{"formula": "unsupported 8-cation-layer Hf0.5Zr0.5O2 (100) slab cleaved from the tetragonal P42/nmc phase", "case": "hkl for a 3.6 × 3.6 × 5.2 Å cell, Hf/Zr planes alternating, 1 × (O → 2 Cl) per face per 37 Å²", "xc": "one-shot HSE06 on r²SCAN+rVV10 orbitals and geometries", "remark": "this method missed its lab check; the k-mesh can miss a band edge", "ionization energy from the bulk VBM averaged over both surfaces [eV]": 9.71}